{"formula": "Co2NiCu", "sg": "P3m1", "xc": "DFT (PBEsol)", "a [Å]": 2.465, "c-axis lattice parameter [Å]": 8.071, "density [g/cc]": 9.390, "average nearest-neighbor distance [Å]": 2.424, "shortest interatomic contact [Å]": 2.394}
{"formula": "anti-CdI2-type Ti2O", "sg": "P-3m1, trigonal", "case": "W replacing Ti, 1/18 substitution", "xc": "r2SCAN meta-GGA", "a [Å]": 2.951, "c-axis lattice parameter [Å]": 4.840, "average bond length at the dopant site (3 nearest neighbors) [Å]": 2.221, "relative variation of the volume per atom [%]": -0.015}
{"formula": "KHgC2N2I", "sg": "Cmcm, orthorhombic", "case": "Al replacing Hg, 1/6 substitution", "xc": "r2SCAN meta-GGA", "a [Å]": 4.254, "cell parameter along the b axis [Å]": 16.28, "c-axis lattice parameter [Å]": 9.836, "average bond length at the dopant site (2 nearest neighbors) [Å]": 1.974, "relative variation of the volume per atom [%]": -2.495}
{"formula": "Zr2SeTe3", "case": "Hf replacing Zr (next to 6 Te) in a sheet, 1/12 substitution", "xc": "r2SCAN meta-GGA", "a [Å]": 7.921, "distance between the outermost atomic planes [Å]": 3.603, "average bond length at the dopant site (6 nearest neighbors) [Å]": 2.886, "areal strain based on area per atom [%]": 0.003}
{"formula": "Ba2SiSe4", "sg": "Ama2, orthorhombic", "xc": "r2SCAN meta-GGA", "a [Å]": 10.61, "cell parameter along the b axis [Å]": 11.02, "c-axis lattice parameter [Å]": 7.736}
{"formula": "La2IrRhB2N2", "sg": "P-4m2", "xc": "r2SCAN meta-GGA", "a [Å]": 3.879, "c-axis lattice parameter [Å]": 7.519, "density [g/cc]": 9.139, "average nearest-neighbor distance [Å]": 1.918, "shortest interatomic contact [Å]": 1.477}
{"formula": "BiInSb6Te12", "sg": "P1, triclinic", "case": "Cd replacing Sb (site 4 of 6), 1/12 substitution", "xc": "r²SCAN+D3(BJ)", "a [Å]": 4.282, "cell parameter along the b axis [Å]": 7.414, "c-axis lattice parameter [Å]": 20.52, "average bond length at the dopant site (6 nearest neighbors) [Å]": 3.037, "relative variation of the volume per atom [%]": -1.150}
{"formula": "Si6GeSn5", "sg": "Cm", "case": "Sb substituting for Sn (site 3 of 5), 1 in 15", "xc": "r2SCAN meta-GGA", "a [Å]": 11.61, "cell parameter along the b axis [Å]": 4.194, "c-axis lattice parameter [Å]": 13.82, "average bond length at the dopant site (4 nearest neighbors) [Å]": 2.708, "relative variation of the volume per atom [%]": 0.192}
{"formula": "SrIn2P2", "sg": "R-3m, rhombohedral", "xc": "r2SCAN meta-GGA", "a [Å]": 4.127, "c-axis lattice parameter [Å]": 26.88}
{"formula": "Al8P6AsSb", "sg": "Amm2, orthorhombic", "xc": "r2SCAN meta-GGA", "a [Å]": 7.903, "cell parameter along the b axis [Å]": 7.907, "c-axis lattice parameter [Å]": 11.17}
{"formula": "Ba5Bi2P", "sg": "P-1, triclinic", "case": "Sb replacing Bi, 1/8 substitution", "xc": "r2SCAN meta-GGA", "a [Å]": 8.122, "cell parameter along the b axis [Å]": 9.273, "c-axis lattice parameter [Å]": 10.34, "average bond length at the dopant site (8 nearest neighbors) [Å]": 3.668, "relative variation of the volume per atom [%]": -0.412}
{"formula": "Cs2TaBrI5", "sg": "I4mm", "xc": "r2SCAN meta-GGA", "a [Å]": 8.245, "c-axis lattice parameter [Å]": 11.37}